First-principles data

Compound	Space group	System	Method	Result
SnSi4Ge5	Cm	neutral Ge interstitial, 30-atom cell	LDA	largest shift of a host atom 1.431 Å
(010) α-ZrSi surface	Pnma	5.7 Å film	PET-MAD-S 1.6 (machine-learned potential)	surface energy 1.95 J/m2